{"formula": "rhombohedral S2V", "sg": "R-3m, rhombohedral", "xc": "rev-vdW-DF2", "D(E) averaged from about 0.4 eV below to about 0.4 eV above EF [states/eV per atom]": 0.613}
{"formula": "SnGe2C3Si2", "sg": "P1", "case": "+1.2% biaxial strain in the (001) plane", "xc": "N12", "mean atomic volume [Å^3/atom]": 14.1}
{"formula": "orthorhombic Bi2CdSr2", "sg": "Cmc21, orthorhombic", "xc": "r²SCAN", "ΔEf [eV per atom]": -0.89}
{"formula": "sulvanite Cu3S4V", "xc": "GGA-PBEsol", "ΔEf [eV per atom]": -0.63}
{"formula": "tetragonal As3Be4Cs", "sg": "P4/mmm, tetragonal", "case": "+3% uniaxial strain along [001]", "xc": "HSE", "conduction-band effective mass [m0]": 0.36}
{"formula": "rhombohedral Nb4Se10W", "sg": "R3m, rhombohedral", "case": "+3% biaxial strain in the (0001) plane, other dimensions held", "xc": "r2SCAN+rVV10", "average distance from each atom to its closest neighbor [Å]": 2.612, "minimum distance from W to its nearest neighbors [Å]": 2.585, "maximum first-shell bond length around tungsten [Å]": 2.587}
{"formula": "tetragonal Al2Co2Y", "sg": "I4/mmm, tetragonal", "xc": "mBEEF", "D(E) averaged from about 0.2 eV below to about 0.2 eV above EF [states/eV per atom]": 0.814}
{"formula": "Mg4Te3S", "sg": "Amm2", "xc": "HSE", "calculated VBM–CBM gap [eV]": 2.54}
{"formula": "MgMnSe2", "sg": "P-4m2", "case": "+2% biaxial strain in the (001) plane", "xc": "GGA-PBEsol", "mean atomic volume [Å^3/atom]": 25.5}
{"formula": "tetragonal CMn2Si2Ta2", "sg": "I4/mmm, tetragonal", "xc": "GGA-PBEsol", "stiffness matrix element C13 [GPa]": 95.68, "stiffness matrix element C33 [GPa]": 512.7, "stiffness matrix element C44 [GPa]": 92.42, "highest spin moment of any atom [Bohr magnetons]": 0.572, "VRH Poisson's ratio": 0.277, "vL (polycrystal) [km s⁻¹]": 6.205}
{"formula": "C3H3IN2O3", "sg": "P21/m", "case": "at 4.5 GPa", "xc": "HSE06+D3(BJ)", "remark": "without LO-TO splitting", "maximum zone-center phonon frequency (no LO-TO splitting) [cm⁻¹]": 3257}
{"formula": "Cd2Mg2SSe3", "sg": "P3m1", "xc": "WC", "ΔEf [eV per atom]": -0.92}